Computed values

| Formula | Space group | System | Method | Remark | Step dipole moment per repeat unit (positive when it reduces the work function) [D] |
|---|---|---|---|---|---|
| cobalt | P6$_{3}$/mmc, No. 194 | step running along the [$\bar{1}$2$\bar{1}$0] direction on the (10$\bar{1}$0) facet, unreconstructed, terrace ending in a close pair of planes, one layer high, from the vicinal (30-31) surface with terraces 11.9 Å wide, second lowest-energy edge termination in PBEsol, whose least coordinated atom is Co with 6 neighbours | RPBE on rescaled PBEsol geometries | such dipoles came out smaller than the few measured ones | 0.279 |
| titanium nitride | Fm$\bar{3}$m, No. 225 | open step along [11$\bar{2}$] on the Ti-terminated (111) surface, unreconstructed, one layer high, from the vicinal (7 11 9) surface with terraces 13.4 Å wide, lowest-energy edge termination in PBEsol at midway chemical potentials, whose least coordinated atom is Ti with 3 neighbours, with 1 more N atom per period than the crystal and its terraces would have | r2SCAN+rVV10 on rescaled PBEsol geometries | run without spin, though a magnetic state lies lower; such dipoles came out smaller than the few measured ones | 0.971 |
| Ni | Fm-3m | step along [011] on the (100) surface, unreconstructed, one layer high, from the vicinal (3 -1 1) surface with terraces 3.7 Å wide | LDA on rescaled PBEsol geometries | such dipoles came out smaller than the few measured ones | 0.059 |